Zr4Hf2Mg3Li6N12 (space group No. 12) | DFT (r2SCAN) | crystallographic density D_x: 5.81 g/cm^3 | E_coh: 5.44 eV atom⁻¹
gadolinium tungsten nitride GdWN3 (space group No. 33) | DFT (r2SCAN) | crystallographic density D_x: 10.40 g/cm^3 | decomposition energy (negative if stable): 5 meV/atom | E_coh: 6.43 eV atom⁻¹
scandium nickel silicide ScNiSi2 (space group No. 63) | DFT (r2SCAN) | crystallographic density D_x: 4.73 g/cm^3 | decomposition energy (negative if stable): 98 meV/atom | E_coh: 5.17 eV atom⁻¹ | electronic density of states at the Fermi level N(E_F): 0.63 per eV per atom
cesium scandium zirconium nitride CsSc3Zr2N6 (space group No. 194) | DFT (r2SCAN) | crystallographic density D_x: 5.49 g/cm^3 | E_coh: 6.19 eV atom⁻¹
lead palladium sulfide Pb15PdS32 (space group No. 79) | hybrid DFT (HSE06) | crystallographic density D_x: 6.11 g/cm^3 | decomposition energy (negative if stable): 68 meV/atom
SnIn8Cd2Se3S13 (space group No. 160) | r2SCAN+rVV10 | crystallographic density D_x: 4.98 g/cm^3 | decomposition energy (negative if stable): 10 meV/atom | E_coh: 3.54 eV atom⁻¹
radium molybdenum oxide RaMo6O12 (space group No. 87) | hybrid DFT (HSE06) | crystallographic density D_x: 7.20 g/cm^3
LiRhZnSi (space group F-43m) | DFT (r2SCAN) | crystallographic density D_x: 6.63 g/cm^3 | E_coh: 3.78 eV atom⁻¹ | electronic density of states at the Fermi level N(E_F): 0.352 per eV per atom
SiTe3 (space group No. 62) | r2SCAN+rVV10 | crystallographic density D_x: 5.12 g/cm^3 | decomposition energy (negative if stable): 73 meV/atom | E_coh: 3.07 eV atom⁻¹ | electronic density of states at the Fermi level N(E_F): 0.07 per eV per atom
Hf5InLa3Se3S10 (space group No. 12) | DFT (r2SCAN) | crystallographic density D_x: 6.15 g/cm^3 | decomposition energy (negative if stable): 13 meV/atom | E_coh: 5.69 eV atom⁻¹ | electronic density of states at the Fermi level N(E_F): 0.28 per eV per atom
cadmium indium bismuth oxide CdIn35Bi35O (space group No. 6), treated as non-magnetic | r2SCAN+rVV10 | crystallographic density D_x: 8.74 g/cm^3 | E_coh: 2.62 eV atom⁻¹ | electronic density of states at the Fermi level N(E_F): 0.236 per eV per atom
Ti-Al compound Ti7Al13 (space group No. 47) | DFT (r2SCAN) | crystallographic density D_x: 3.60 g/cm^3 | decomposition energy (negative if stable): 41 meV/atom | E_coh: 4.40 eV atom⁻¹ | electronic density of states at the Fermi level N(E_F): 0.41 per eV per atom